First-principles data

Formula, Case, Functional, Remark, ⁶⁷Zn quadrupolar coupling constant C_Q [MHz]
a-InGaZnO₄ (cooling rate 3 K/ps), "Zn atom (bonded to 5 O; 3.26 Å from the defect) at interstitial H (charge -1; as a hydroxyl; nearest metals In at 2.5 Å, In at 2.5 Å, In at 2.7 Å, Zn at 2.8 Å and Zn at 2.8 Å)", LAK on r2SCAN geometries, "such values missed their lab check; a learned potential made the glass; it may ionize in a larger cell; metals trap two of the electrons, and in HSE06 such forms are almost never as stable as charge +1; includes a lasting rearrangement of the glass", -11.5